Computed values

According to DFT-HSE06, gallium monoarsenide (P2/m, no. 10) has a theoretical E_gap of 0.00 eV. As measured, GaAs (sphalerite, F-43m) has a band gap of 1.42 eV (298 K).